Computed values

Q: What does PET-OMAD-S (machine-learned potential) give for ScGaAl2N4 (Pmm2)?
A: The shear modulus (VRH average) is 74.19 GPa, the E_VRH is 195.1 GPa, the Voigt-Reuss-Hill Poisson ratio ν_VRH is 0.315, the polycrystalline P-wave velocity is 8.260 km/s, the transverse acoustic velocity vT in polycrystalline form is 4.292 km/s and the Debye temperature from elastic constants is 632.1 K.

Q: What does Stillinger-Weber (force field) give for Zn7S6Se (R3m)?
A: The shear modulus (VRH average) is 25.49 GPa, the E_VRH is 69.26 GPa, the elastic stiffness c11 is 115.0 GPa, the elastic stiffness c12 is 63.11 GPa, the elastic stiffness c13 is 63.47 GPa and the elastic stiffness c33 is 125.2 GPa.

Q: What does GGA-PBEsol give for ordered Mg0.25Cd0.75Se (Cm)?
A: The shear modulus (VRH average) is 14.66 GPa, the E_VRH is 40.13 GPa, the max. Γ phonon freq. (computed cell) is 277.3 1/cm, the energy of mixing ΔE_mix (reference states: CdSe and MgSe, both in space group P63mc) is 2.619 meV/atom, the Voigt-Reuss-Hill Poisson ratio ν_VRH is 0.368 and the polycrystalline P-wave velocity is 3.726 km/s.

Task: estimate the GGA-PBEsol result for Cs2MgI2Cl2 (I4/mmm).
Answer: shear modulus (VRH average) 7.38 GPa, E_VRH 19.26 GPa, elastic stiffness c11 32.05 GPa, elastic stiffness c12 17.35 GPa, elastic stiffness c13 6.35 GPa and elastic stiffness c33 26.88 GPa

Q: What does GGA-PBEsol give for ZrGe2O6 (P-31m)?
A: The shear modulus (VRH average) is 117.9 GPa, the E_VRH is 301.0 GPa, the elastic stiffness c11 is 398.4 GPa, the elastic stiffness c12 is 163.8 GPa and the elastic stiffness c13 is 152.0 GPa.

Task: estimate the PET-OMAD-S (machine-learned potential) result for Ti2ZrC (P63/mmc).
Answer: shear modulus (VRH average) 49.83 GPa, E_VRH 130.7 GPa, elastic stiffness c11 232.5 GPa, elastic stiffness c12 92.50 GPa, elastic stiffness c13 59.44 GPa and elastic stiffness c33 170.8 GPa

Q: What does PET-MAD-S 1.6 (machine-learned potential) give for ordered Ir3Si0.5Ge0.5 (I-42m)?
A: The shear modulus (VRH average) is 87.21 GPa, the E_VRH is 235.5 GPa, the max. Γ phonon freq. (computed cell) is 384.3 1/cm, the energy of mixing ΔE_mix (reference states: Ir3Si and Ir3Ge, both in space group I4/mcm) is 3.838 meV/atom, the Voigt-Reuss-Hill Poisson ratio ν_VRH is 0.350 and the polycrystalline P-wave velocity is 4.507 km/s.

Task: estimate the GGA-PBEsol result for ordered Ba2AsCl0.5Br0.5 (P2/m).
Answer: shear modulus (VRH average) 15.78 GPa, E_VRH 39.87 GPa, Voigt-Reuss-Hill Poisson ratio ν_VRH 0.263, polycrystalline P-wave velocity 3.241 km/s and transverse acoustic velocity vT in polycrystalline form 1.837 km/s

Q: What does GGA-PBEsol give for ordered Ga0.75Al0.25As0.25Sb0.75 (Pmm2)?
A: The shear modulus (VRH average) is 32.99 GPa, the E_VRH is 82.70 GPa, the Voigt-Reuss-Hill Poisson ratio ν_VRH is 0.253, the HV (empirical estimate) is 4.982 GPa and the polycrystalline P-wave velocity is 4.387 km/s.

Q: What does PET-MAD-S 1.6 (machine-learned potential) give for La2PtCuZn4 (Amm2)?
A: The shear modulus (VRH average) is 22.68 GPa, the E_VRH is 61.88 GPa, the Voigt-Reuss-Hill Poisson ratio ν_VRH is 0.364, the polycrystalline P-wave velocity is 3.540 km/s, the transverse acoustic velocity vT in polycrystalline form is 1.637 km/s and the Debye temperature from elastic constants is 203.7 K.

Q: What does GGA-PBEsol give for Sr3Ti2GeO9 (P-3m1)?
A: The shear modulus (VRH average) is 119.2 GPa, the E_VRH is 294.7 GPa, the elastic stiffness c11 is 348.1 GPa, the elastic stiffness c12 is 107.7 GPa and the elastic stiffness c13 is 103.1 GPa.

Task: estimate the PET-OMAD-S (machine-learned potential) result for CaMg3 (P63/mmc).
Answer: shear modulus (VRH average) 13.69 GPa, E_VRH 35.55 GPa, elastic stiffness c11 46.54 GPa, elastic stiffness c12 23.84 GPa, elastic stiffness c13 16.09 GPa and elastic stiffness c33 59.98 GPa

Task: estimate the PET-OMAD-S (machine-learned potential) result for BaMgCd (P-6m2).
Answer: shear modulus (VRH average) 9.21 GPa, E_VRH 24.03 GPa, elastic stiffness c11 47.85 GPa, elastic stiffness c12 20.30 GPa, elastic stiffness c13 17.33 GPa and elastic stiffness c33 16.32 GPa

Task: estimate the SevenNet-l3i5+D3(BJ) (machine-learned potential) result for LuSc3C2Cl4 (Pm).
Answer: shear modulus (VRH average) 22.26 GPa, E_VRH 55.67 GPa, max. Γ phonon freq. (computed cell) 597.2 1/cm, energy of mixing ΔE_mix (reference states: Lu2CCl2 and Sc2CCl2, both in space group R-3m) -0.050 meV/atom and Voigt-Reuss-Hill Poisson ratio ν_VRH 0.250

Task: estimate the GGA-PBEsol result for Ba4ZnAl (P4/mmm).
Answer: shear modulus (VRH average) 10.93 GPa, E_VRH 26.53 GPa, elastic stiffness c11 35.18 GPa, elastic stiffness c12 10.72 GPa, elastic stiffness c13 8.58 GPa and elastic stiffness c33 19.28 GPa

Task: estimate the GGA-PBEsol result for ZnCN2 (R-3m).
Answer: shear modulus (VRH average) 32.72 GPa, E_VRH 90.18 GPa, elastic stiffness c11 157.7 GPa, elastic stiffness c12 70.31 GPa, elastic stiffness c13 86.54 GPa and elastic stiffness c33 412.7 GPa

Task: estimate the PET-OMat-S (machine-learned potential) result for TaNb2C3 (P4/nmm).
Answer: shear modulus (VRH average) 161.6 GPa, E_VRH 409.9 GPa, elastic stiffness c11 502.4 GPa, elastic stiffness c12 245.3 GPa, elastic stiffness c13 138.1 GPa and elastic stiffness c33 603.0 GPa

Q: What does PET-OMAD-S (machine-learned potential) give for Al3P2As (Pmm2)?
A: The shear modulus (VRH average) is 39.97 GPa, the E_VRH is 102.4 GPa, the Voigt-Reuss-Hill Poisson ratio ν_VRH is 0.281, the HV (empirical estimate) is 6.036 GPa, the polycrystalline P-wave velocity is 6.797 km/s and the transverse acoustic velocity vT in polycrystalline form is 3.752 km/s.

Q: What does GGA-PBEsol give for ordered In0.5Al0.5Se (C2/c)?
A: The shear modulus (VRH average) is 13.33 GPa, the E_VRH is 33.16 GPa, the Voigt-Reuss-Hill Poisson ratio ν_VRH is 0.243, the polycrystalline P-wave velocity is 2.812 km/s, the transverse acoustic velocity vT in polycrystalline form is 1.637 km/s and the Debye temperature from elastic constants is 184.9 K.

Task: estimate the PET-OMat-S (machine-learned potential) result for Mg3BN3 (P4/mmm).
Answer: shear modulus (VRH average) 54.78 GPa, E_VRH 141.1 GPa, elastic stiffness c11 243.6 GPa, elastic stiffness c12 27.93 GPa, elastic stiffness c13 56.55 GPa and elastic stiffness c33 226.8 GPa

Task: estimate the GGA-PBEsol result for Gd3GaO6 (Cm).
Answer: shear modulus (VRH average) 26.12 GPa, E_VRH 67.24 GPa, max. Γ phonon freq. (computed cell) 685.8 1/cm, maximum local spin moment 6.834 Bohr magnetons, Voigt-Reuss-Hill Poisson ratio ν_VRH 0.287 and polycrystalline P-wave velocity 3.500 km/s

Task: estimate the GGA-PBEsol result for Cd3HgZn2Se6 (Cm).
Answer: shear modulus (VRH average) 17.88 GPa, E_VRH 48.36 GPa, max. Γ phonon freq. (computed cell) 217.3 1/cm, energy of mixing ΔE_mix (reference states: Hg2ZnSe3 and Cd2ZnSe3, both in space group P3m1) 1.336 meV/atom, Voigt-Reuss-Hill Poisson ratio ν_VRH 0.353 and polycrystalline P-wave velocity 3.611 km/s

Task: estimate the PET-OMAD-S (machine-learned potential) result for Hf2Ta3NbN6 (P-6m2).
Answer: shear modulus (VRH average) 154.1 GPa, E_VRH 391.5 GPa, elastic stiffness c11 492.1 GPa, elastic stiffness c12 180.6 GPa, elastic stiffness c13 180.6 GPa and elastic stiffness c33 487.1 GPa

Q: What does PET-MAD-S 1.6 (machine-learned potential) give for Ga2InAsSb2 (Imm2)?
A: The shear modulus (VRH average) is 28.41 GPa, the E_VRH is 71.76 GPa, the Voigt-Reuss-Hill Poisson ratio ν_VRH is 0.263, the HV (empirical estimate) is 4.290 GPa, the polycrystalline P-wave velocity is 4.001 km/s and the transverse acoustic velocity vT in polycrystalline form is 2.269 km/s.

Task: estimate the MACE-MPA-0 (machine-learned potential) result for YScZn6 (P4/mmm).
Answer: shear modulus (VRH average) 33.43 GPa, E_VRH 86.75 GPa, elastic stiffness c11 124.3 GPa, elastic stiffness c12 37.37 GPa, elastic stiffness c13 54.24 GPa and elastic stiffness c33 102.7 GPa

Q: What does LDA+U give for Ba2AgO2F (R-3m)?
A: The shear modulus (VRH average) is 13.71 GPa, the E_VRH is 38.16 GPa, the elastic stiffness c11 is 93.15 GPa, the elastic stiffness c12 is 61.73 GPa, the elastic stiffness c13 is 50.49 GPa and the elastic stiffness c33 is 55.09 GPa.

Q: What does PET-MAD-S 1.6 (machine-learned potential) give for ZnY2ScC (P4/mmm)?
A: The shear modulus (VRH average) is 53.50 GPa, the E_VRH is 131.4 GPa, the elastic stiffness c11 is 161.1 GPa, the elastic stiffness c12 is 28.22 GPa, the elastic stiffness c13 is 41.24 GPa and the elastic stiffness c33 is 185.0 GPa.

Task: estimate the PET-OMat-S (machine-learned potential) result for WMoTiC3 (P-6).
Answer: shear modulus (VRH average) 165.6 GPa, E_VRH 419.3 GPa, elastic stiffness c11 502.7 GPa, elastic stiffness c12 162.1 GPa, elastic stiffness c13 173.3 GPa and elastic stiffness c33 694.9 GPa

Task: estimate the N12 result for KNa2AuSe2 (Pnnm).
Answer: shear modulus (VRH average) 9.48 GPa, E_VRH 24.54 GPa, Voigt-Reuss-Hill Poisson ratio ν_VRH 0.294, polycrystalline P-wave velocity 2.686 km/s and transverse acoustic velocity vT in polycrystalline form 1.450 km/s

Task: estimate the PET-OMAD-S (machine-learned potential) result for Ti2PdSi2 (Immm).
Answer: shear modulus (VRH average) 82.36 GPa, E_VRH 209.1 GPa, Voigt-Reuss-Hill Poisson ratio ν_VRH 0.270, polycrystalline P-wave velocity 6.684 km/s, transverse acoustic velocity vT in polycrystalline form 3.754 km/s and Debye temperature from elastic constants 507.9 K

Task: estimate the PET-OMat-S (machine-learned potential) result for ordered ZrPtSn0.5Si0.5 (R3m).
Answer: shear modulus (VRH average) 64.05 GPa, E_VRH 167.2 GPa, elastic stiffness c11 231.0 GPa, elastic stiffness c12 101.4 GPa, elastic stiffness c13 95.44 GPa and elastic stiffness c33 238.1 GPa

Task: estimate the PET-MAD-S 1.6 (machine-learned potential) result for Pb3CdTe4 (P4/mmm).
Answer: shear modulus (VRH average) 20.86 GPa, E_VRH 53.28 GPa, elastic stiffness c11 65.59 GPa, elastic stiffness c12 40.32 GPa, elastic stiffness c13 12.37 GPa and elastic stiffness c33 97.52 GPa